Computed values

MgPb2S2Se (space group I4/mmm), at 4 GPa / r2SCAN50 / calculated direct gap E_g,dir 3.450 eV
Mg₂P₄SiSn (space group I-4) / PBEsol+D3 (remark: doubtful) / electron effective mass m* 0.53 m_e
GeN₈Si₃Zn₄ (space group P1), under 3 GPa / PBE0 / calculated energy band gap 5.41 eV
Cl₆CsSnTl (space group P312) / hybrid DFT (HSE06) / calculated direct gap E_g,dir 2.473 eV
Cu₂Ti₃ (space group I4/mmm) / EAM (force field) / cell volume per atom 15.4 Å^3/atom
SrMgAu2Si2 (space group P-3m1) / HSEsol+SOC / density of states within about 0.2 eV of the Fermi energy 0.273 states/eV per atom
HfVSe2Te2 (space group P2/m) / r2SCAN+D3(BJ) / density of states within about 0.2 eV of the Fermi energy 0.323 states/eV per atom / spin polarisation near the Fermi level 48.90 % / maximum atom-resolved spin moment 1.711 μ_B
Al₂As₂InP (space group Cm) / PET-OMat-S (machine-learned potential) / cell volume per atom 24.3 Å^3/atom